First-principles data

## [Hf(C2H4NO2)2(OH)4]²⁻ in aqueous solution, pentagonal bipyramidal, singlet, ligand bound by 2 amine N and 1 carboxyl O; ligand, in any protonation state: glycinate
B3LYP-D4/C-PCM with 12 explicit outer waters results
average Hf–O bond distance for coordinated carboxy groups: 2.256 angstrom
mean hafnium–amine nitrogen bond length: 2.417 angstrom
average hafnium–hydroxide bond distance: 2.101 angstrom
number of H-bonds donated by the solute to the outer waters: 1
number of hydrogen bonds accepted from outer-sphere water molecules: 11

## [Hf(C2O4)3(H2O)2]²⁻ in aqueous solution, square antiprismatic, singlet, ligand bound by 6 carboxyl O; ligand, in any protonation state: oxalate
B3LYP-D4/C-PCM with 12 explicit outer waters results
average Hf–O bond distance for coordinated carboxy groups: 2.202 angstrom
average Hf–OH₂ bond length: 2.250 angstrom
number of H-bonds donated by the solute to the outer waters: 4
number of hydrogen bonds accepted from outer-sphere water molecules: 10